First-principles data

## wurtzite AlN (P6₃mc, hexagonal), Be_{Al}–Y_{Al} pair, in the q = -1 charge state
r2SCAN results
net atomic charge from Bader analysis for one N atom 3.5 Å from the center of the defect: -2.31 e
Al Bader charge averaged over 2 atoms located 4.0 Å from the center of the defect: 2.40 e
Al Bader charge averaged over 2 atoms located 4.3 Å from the center of the defect: 2.40 e

## wurtzite GaN, In_{Ga}–Vac_{Ga} pair, in the q = -3 charge state
r2SCAN results
net atomic charge from Bader analysis for one N atom 3.5 Å from the center of the defect: -1.59 e
net atomic charge from Bader analysis for one Ga atom 3.9 Å from the center of the defect: 1.63 e
net atomic charge from Bader analysis for one Ga atom 4.1 Å from the center of the defect: 1.61 e
Ga Bader charge averaged over 2 atoms located 4.5 Å from the center of the defect: 1.61 e